{"compound": "single Cr atom on freestanding monolayer h-BN with a single B vacancy whose 3 rim atoms are exchanged for O", "method": "rev-vdW-DF2 on r2SCAN+rVV10 geometries", "remark": "the same calculation in r2SCAN+rVV10 missed its lab check", "−ΔE_ads at the most stable site, relative to the free atom [eV]": 0.35, "ΔETS for atom permeation, referenced to the gas-phase atom [eV]": 2.00, "relative energy of the deepest site (zero: adatom on pristine sheet) [eV]": -0.10, "energy difference between the penetration transition state and an adatom on the pristine sheet, positive if the transition state is higher [eV]": 2.24}
{"compound": "single gas-phase pair of neutral Na and Lu atoms", "system": "lowest-energy electronic solution found, classical scattering integral over the repulsive part of the pair potential, energy as ECM", "method": "scalar-relativistic r2SCAN", "remark": "not checked against measurements", "transport cross section at 100 eV [Å²]": 3.56, "transport cross section at 300 eV [Å²]": 2.05, "transport cross section at 1000 eV [Å²]": 1.06, "transport cross section at 3000 eV [Å²]": 0.530}
{"compound": "YAG (YAG)", "system": "C_O", "method": "HSE06", "remark": "the host's gap may be too narrow", "(4+/2+) defect level above the top of the valence band [eV]": 2.71, "(4+/2+) defect level below the bottom of the conduction band [eV]": 3.59, "(2+/+) defect level above the top of the valence band [eV]": 2.88, "(2+/+) defect level below the bottom of the conduction band [eV]": 3.41, "(-/2-) defect level above the top of the valence band [eV]": 4.91, "(-/2-) defect level below the bottom of the conduction band [eV]": 1.38}
{"compound": "otherwise H-covered Si(110)", "system": "band of the Si-H stretch of SiH bonded to Ge and two Si (one mode per cell) at the reacting site before the step SiH4(g) → SiH3* + H* (at two bonded surface atoms (bare Ge and bare Ge)), 1.3 nm² cell", "method": "PBEsol", "remark": "not checked against measurements", "IIR per cell (E ⊥ surface) [km/mol]": 8.6}
{"compound": "amorphous InGaZnO4 of low density (5.53 g/cm³)", "system": "O atom (bonded to 3 In; 3.27 Å from the defect) at interstitial H (charge -1; as H on metal; nearest metals Zn at 1.6 Å, Ga at 2.0 Å, Zn at 3.0 Å, Zn at 3.1 Å and In at 3.2 Å)", "method": "r2SCAN", "remark": "not checked against measurements; a learned potential made the glass; usually not the lowest form at this charge; without the cell's charged background, about 0.2 eV higher per unit of positive charge; with the core hole its sign may differ", "O 1s binding energy shift in the initial-state approximation, relative to the O mean in the pristine film [eV]": -0.37, "initial-state oxygen 1s core-electron binding energy minus that of the same atom without the defect [eV]": -0.12}
{"compound": "Al/Ni-terminated NiAl(110): Al(Me-amd)(C2H5)* -> Al(C2H5)* + Me-amd*", "system": "Me-amd: N,N'-dimethylacetamidinate", "method": "harmonic transition-state theory on rev-vdW-DF2", "remark": "this method missed its lab check on barriers; DFT didn't follow the whole path", "lg(k_fwd/s⁻¹) at 200 °C": 5.6, "lg(k_fwd/s⁻¹) at 300 °C": 6.6, "lg(k_fwd/s⁻¹) at 400 °C": 7.4, "log10 kb (s⁻¹ per site, unit coverages) at 300 °C": 10.3}
{"compound": "gas-phase reaction Be(OEt)2 → Be(OEt) + OEt", "method": "CCSD(T)//PBE0-D3(BJ)", "remark": "not checked against measurements", "BDE at 298 K [kJ/mol]": 516.9}
{"compound": "a-SiO2 with Si-CH3 species at an areal density of 4.1 nm⁻²", "system": "etch step (*O)2Si(CH3)2 + HF(g) + NH3(g) → (*O)2SiF(CH3) + CH4(g) + NH3(g) (HF replacing CH3, with NH3 as the proton's relay), Si site with initial bond lengths Si-O 1.64, 1.65 Å and Si-C 1.84, 1.85 Å, breaking the 1.84 Å bond, 1.45 nm² cell", "method": "HSE06-D3(BJ)//r2SCAN+rVV10 with a CCSD(T) cluster correction", "remark": "not checked against measurements; one patch of a glass that a learned potential made; one site of one small amorphous model", "energy change on co-adsorbing the two unreacted molecules (negative means bound) [eV]": -0.96}
{"compound": "cyclo[CCH2CH2CHCHCH2CH2CH] adsorbed on Ir(111)", "method": "rev-vdW-DF2", "remark": "this method missed its lab check", "E_form using CH4 gas and H2 gas as references [eV]": 6.19}
{"compound": "the reaction Ti(CH3CH(CH3)O)3(NH3)* → Ti(CH3CH(CH3)O)3(NH2)* + H* on N/Ti-terminated TiN(100)", "method": "harmonic transition-state theory on r2SCAN+rVV10//rev-vdW-DF2", "remark": "the same calculation in rev-vdW-DF2 missed its lab check on barriers", "lg(k_fwd/s⁻¹) at 200 °C": 7.5, "lg(k_fwd/s⁻¹) at 300 °C": 8.3, "lg(k_fwd/s⁻¹) at 400 °C": 8.9, "log10 kb (s⁻¹ per site, unit coverages) at 300 °C": -1.0}
{"compound": "CaGaN", "space_group": "P4/nmm", "system": "after r2SCAN structural relaxation", "method": "LAK + Boltzmann transport with a constant mean free path", "remark": "the same calculation in r2SCAN missed its lab check; so anisotropic that a polycrystal's value can lie far from the mean", "apparent carrier concentration from the magnitude of the mean Hall coefficient at 295 K [×10²² cm⁻³]": 1.05, "Hall mobility at 295 K normalized to a 1 nm mean free path [cm²/(V s)]": 2.40}
{"compound": "clean (0001) facet of Ru", "system": "HfCl4 adsorbed on a full inhibitor layer of ethanol (bound by EtOH → C2H5O* + ½ H2; 5.7 per nm²), less one molecule per cell,, surface cell area 1.57 nm²", "method": "transition-state theory on r2SCAN+rVV10", "remark": "not checked against measurements; the inhibitors move aside, over an unknown barrier; with estimated vibrations", "Arrhenius activation energy of molecular desorption at 250 °C [eV]": 2.66, "log10 of the pre-exponential factor for molecular desorption in s⁻¹ at 250 °C": 17.6, "decadic logarithm of the molecular desorption rate constant in s⁻¹ at 150 °C": -14.1, "decadic logarithm of the molecular desorption rate constant in s⁻¹ at 250 °C": -8.0, "decadic logarithm of the molecular desorption rate constant in s⁻¹ at 350 °C": -3.9}
{"compound": "unsupported (101) nanosheet comprising 5 cationic layers of t-ZrO2 (P42/nmc)", "system": "indexed with a = 3.6 Å, b = 3.6 Å, c = 5.2 Å, 4 × (O → NH) per 45 Å² on each surface", "method": "r2SCAN on r2SCAN+rVV10 geometries", "remark": "not checked against measurements", "surface energy σ (mean of both faces, relative to the crystal and free NH3 and H2O at 0 K) [J m-2]": 2.90, "energy measured from bulk monoclinic (P21/c) and reservoirs of free NH3 and H2O at 0 K [meV per cation]": 902.6, "energy of the uncleaved crystal above the bulk monoclinic phase (space group P21/c) [meV per cation]": 79.8, "E(products) − E(reactants) per O replaced by NH when the bare slab reacts with NH3 and liberates H2O [eV]": 1.178}
{"compound": "the reaction CH3N(CH2)NH2* → CH3NCH2* + NH2* on Mo(110)", "method": "harmonic transition-state theory on r2SCAN+rVV10//rev-vdW-DF2", "remark": "the same calculation in rev-vdW-DF2 missed its lab check on barriers", "lg(k_fwd/s⁻¹) at 200 °C": 9.3, "lg(k_fwd/s⁻¹) at 300 °C": 10.0, "lg(k_fwd/s⁻¹) at 400 °C": 10.5, "log10 kb (s⁻¹ per site, unit coverages) at 300 °C": -12.6}
{"compound": "(0001) face of beta-Si3N4 carrying 6.0 NH2 sites and 6.0 NH sites per nm²", "system": "band of the N-H stretch of weakly hydrogen-bonded NH bonded to two Si (one mode per cell) at the reacting site before the step N-H* + SiMe2(NMe2)2 → N-SiMe2(NMe2)* + HNMe2, 1.5 nm² surface cell", "method": "PBEsol", "remark": "not checked against measurements", "IIR per cell (E ⊥ surface) [km/mol]": 18}
{"compound": "3.0×10²¹ cm⁻³ P-doped SiC (polytype 4H, P63mc, Si-site dopant fraction 6.25%)", "system": "dopants: neutral and periodic, site: quasi-cubic, neighbors: 4 C, lattice: undoped r2SCAN, site symmetry: 3m, SOC: off", "method": "HSE06 on r2SCAN geometries", "remark": "not checked against measurements; another form is close in energy, and other methods may prefer it", "dopant-induced shift of the lowest CBM sublevel [eV]": -0.295, "spectral weight of the lowest level of the split conduction band edge [%]": 32, "doping-induced shift of the second-lowest level of the split conduction band edge [eV]": -0.215, "CB-edge spectral weight in the 2nd-lowest split level [%]": 42, "change in energy on doping of the third-lowest component of the split conduction band edge [eV]": 0.041, "spectral weight of the third-lowest level into which the conduction band edge splits [%]": 25}